Mg3S2Se [Immm] by GGA-PBEsol -> formation energy -1.41 eV per atom
K2In2IBr5 [P1] by SCAN+rVV10 (remark: doubtful: it includes the strain energy of another functional's geometry) -> formation energy -1.41 eV per atom
Hf3TiIn [Cmcm] by vdW-DF3-opt2 (remark: doubtful: it includes the strain energy of another functional's geometry) -> formation energy -0.07 eV per atom
BaMoW2Se3 [P21/m] by vdW-DF-cx (remark: doubtful: it includes the strain energy of another functional's geometry) -> formation energy -0.73 eV per atom
BaSrInGaO5 [Cm] by GGA-PBEsol -> formation energy -2.33 eV per atom
Pd2NiAu3Sn6 [C2/m] by SOGGA (remark: doubtful: it includes the strain energy of another functional's geometry) -> formation energy -0.37 eV per atom
TaWS4 [Pmmn] by MS-PBEl (remark: doubtful: it includes the strain energy of another functional's geometry) -> formation energy -0.82 eV per atom
Sc6ZnSe5 [C2/m] by GGA-PBEsol -> formation energy -1.46 eV per atom
SnPt2Se6 [P-31m] by optB88-vdW -> formation energy -0.37 eV per atom
SrCa4Mg [P4/mmm] by HSE06 hybrid DFT (remark: doubtful: it includes the strain energy of another functional's geometry) -> formation energy -0.01 eV per atom
V2CuGa [P21/m] by r2SCAN+rVV10 -> formation energy -0.13 eV per atom
Ca2Co3O8 [C2/m] by r2SCAN meta-GGA -> formation energy -1.86 eV per atom
TiNi4Al5 [P4/mmm] by PET-OMat-S (machine-learned potential) -> formation energy -0.61 eV per atom
Ca2YAg [P4mm] by HSE06 hybrid DFT (remark: doubtful: it includes the strain energy of another functional's geometry) -> formation energy -0.11 eV per atom
LaZrPd2Sb2 [P-3m1] by r2SCAN meta-GGA -> formation energy -1.02 eV per atom
NpSeO5 [P21/m], 2D sheet, 1 layer by MACE-MPA-0+D3(BJ) (machine-learned potential) -> formation energy -1.93 eV per atom
Pb4SnSe4Te [Cm] by BEEF-vdW (remark: doubtful: it includes the strain energy of another functional's geometry) -> formation energy -0.52 eV per atom
LiAgPbMnCl6 [R3] by GGA-PBEsol -> formation energy -1.12 eV per atom
RhCo [P4mm] by PET-OMat-S (machine-learned potential) -> formation energy 0.06 eV per atom
ordered Mg0.375Zn0.625O [Pm] by r2SCAN meta-GGA -> formation energy -2.12 eV per atom
LiLuTe2 [R-3m] by PET-OMat-S+D3(BJ) (machine-learned potential) -> formation energy -1.28 eV per atom
Ca4NiS6 [R-3c] by DFT-LDA (remark: doubtful: it includes the strain energy of another functional's geometry) -> formation energy -1.76 eV per atom
EuPtGe [P213] by MACE-MPA-0 (machine-learned potential) -> formation energy -0.93 eV per atom
Ti3WCo2 [P4/mmm] by GGA-PBEsol -> formation energy -0.27 eV per atom